First-principles data

compound & system & method & remark & log10 of the uptake rate on W(110) over that on SiO2 (250 °C) & log10 of the uptake rate on W(110) over that on SiO2 (350 °C) \\
\hline
clean (110) surface of tungsten in comparison with amorphous SiO$_2$ bearing 4.1 OH per square nanometer & initial uptake of (cyclopentadienyl)tris(dimethylamido)hafnium after the inhibitor trimethoxy(phenyl)silane (100 Pa; a full layer wherever it stays), under 10 Pa of precursor & transition-state theory on optB88-vdW//r2SCAN+rVV10 (no better than guessing on published processes) & r2SCAN+rVV10 missed its lab check on sticking probabilities; first steps on ideal surfaces, not a film's selectivity; one patch of a glass that a learned potential made; the slab has a lower form; this approach missed its lab check on selectivity; uptake on W(110) is rough & 5.8 & 4.8 \\